Relaxed structures from a DFT study of the reaction SiH3N(CH3)2* → N(CH3)2* + SiH3* on Ru/Si-terminated CsCl-type RuSi(110) precovered with 4.1 N(CH3)2 per nm²

They can include metastable forms and reference structures, such as a clean host or a free molecule. Learned potentials proposed many of the starting structures, and made any amorphous part.

A slab (C8H24N4Ru32Si32), relaxed in rev-vdW-DF2 with the first 32 atoms held:
100
Lattice="10.1525 0 0 -3.3842 9.5719 0 0 0 25" pbc="T T F"
Ru 0.846 1.196 6
Si 3.384 1.196 6
Ru 5.922 1.196 6
Si 8.46 1.196 6
Si 0 3.59 6
Ru 2.538 3.59 6
Si 5.076 3.59 6
Ru 7.614 3.59 6
Ru -0.846 5.982 6
Si 1.692 5.982 6
Ru 4.23 5.982 6
Si 6.768 5.982 6
Si -1.692 8.375 6
Ru 0.846 8.375 6
Si 3.384 8.375 6
Ru 5.922 8.375 6
Si 0 0 8.072
Ru 2.538 0 8.072
Si 5.076 0 8.072
Ru 7.614 0 8.072
Ru -0.846 2.393 8.072
Si 1.692 2.393 8.072
Ru 4.23 2.393 8.072
Si 6.768 2.393 8.072
Si -1.692 4.786 8.072
Ru 0.846 4.786 8.072
Si 3.384 4.786 8.072
Ru 5.922 4.786 8.072
Ru -2.538 7.179 8.072
Si 0 7.179 8.072
Ru 2.538 7.179 8.072
Si 5.076 7.179 8.072
Ru 4.248 5.924 10.035
Ru 5.901 8.41 10.047
Ru 0.879 1.192 10.082
Ru 5.919 1.158 10.055
Ru 2.529 3.57 10.088
Ru 7.612 3.624 10.065
Ru -0.871 6.003 10.107
Ru 0.841 8.353 10.143
Si 3.368 1.194 10.203
Si 8.412 1.237 10.238
Si 5.123 3.549 10.227
Si 0.001 3.598 10.157
Si 1.695 5.988 10.165
Si 6.72 5.963 10.24
Si -1.705 8.356 10.176
Si 3.435 8.386 10.217
Si 10.097 0.025 12.058
Si 5.123 0.082 12.107
Ru -0.792 2.444 12.126
Ru 4.218 2.369 12.145
Ru 0.836 4.83 12.122
Si 3.368 4.793 12.079
Ru 2.718 7.162 12.123
Ru 7.416 7.214 12.141
Ru 7.574 0.088 12.249
Ru 5.942 4.672 12.248
Si 8.433 4.762 12.196
Ru -0.938 9.497 12.169
Si 1.722 2.381 12.299
Si 0.265 7.205 12.407
Si 6.919 2.456 13.062
Si 5.103 7.104 13.094
N -0.34 8.181 13.914
H -2.296 7.26 14.052
N 4.871 8.587 14.223
N 5.18 5.657 14.295
H -3.282 9.309 14.416
H 3.05 5.447 14.46
H 1.398 9.265 14.458
C -1.369 7.455 14.652
H 2.971 7.786 14.662
H 7.237 5.575 14.817
N 6.923 2.469 14.853
C 0.545 8.767 14.926
H 4.88 2.001 14.984
H 8.973 2.919 15.025
C 3.967 5.196 15.009
H -0.988 6.479 15.012
C 5.939 9.239 14.991
C 3.746 8.399 15.147
H 3.991 4.107 15.157
H 9.02 0.684 15.257
C 6.262 5.647 15.296
H 3.314 9.37 15.419
H -1.72 8.049 15.513
H -0.018 9.522 15.502
C 5.747 2.18 15.643
H 0.919 7.99 15.622
C 8.075 2.826 15.658
H 6.15 4.771 15.943
H 6.218 6.541 15.948
H 6.145 8.678 15.923
H 3.908 5.685 15.999
H 4.081 7.896 16.075
H 7.935 3.789 16.187
H 5.889 1.288 16.288
H 5.486 3.008 16.33
H 8.269 2.068 16.442
